DFT results

H3OBr (#160), N at the O position (N_{O}), sublattice concentration 1/9; MVS; net spin magnetization integrated over the cell 1.004 μB
Ta2Nb7 (#12), (010) facet, 7.0 Å thick layer; r2SCAN; work function Φ 4.7 eV